Calculated properties

We ran AM05 on Nb3W3Co6Cu [Cm, no. 8] (remark: doubtful: the run may have ended in a false, metastable or unconverged electronic or spin state) and found that its net spin moment is 0.00 μ_B/atom.
When hexagonal gadolinium sesquioxide is calculated with PBEsol0, the net spin moment is 2.80 μ_B/atom.
We ran GGA-PBEsol on VN (vanadium(III) nitride) [I4/mmm, no. 139] (fixed CrN cell) and found that its net spin moment is 0.00 μ_B/atom.
When LiLaVAs2 [Pmmm, no. 47] (ε_biax = +2.4% in the (100) plane) is calculated with rSCAN, the net spin moment is 0.49 μ_B/atom.
We ran GGA-PBEsol on BaLaFe2O6 [Fm-3m] and found that its net spin moment is 0.63 μ_B/atom.
When MnPd2Li [Fm-3m, no. 225] (fixed MnPd2Sb cell) is calculated with PBE+D2, the net spin moment is 1.16 μ_B/atom.
When FePtPd2Ni4 [P4mm, no. 99] is calculated with GGA-PBEsol, the net spin moment is 0.80 μ_B/atom.
We ran GGA-PBE on CoNiAl2 [P2/m, no. 10] and found that its net spin moment is 0.19 μ_B/atom.
We ran WC on ZnMnTe2 [Cm, no. 8] (fixed CdMnTe2 cell) and found that its net spin moment is 0.00 μ_B/atom.
When La3TiAl2O9 [P4/mmm, no. 123] is calculated with WC, the net spin moment is 0.05 μ_B/atom.
We ran LDA on Cr2PI [Pmn21, no. 31] (+2% axial strain in the [001] direction) and found that its net spin moment is 0.00 μ_B/atom.
We ran MS2 on VO2 (vanadium(IV) oxide) [I4/mmm, no. 139] and found that its net spin moment is 0.33 μ_B/atom.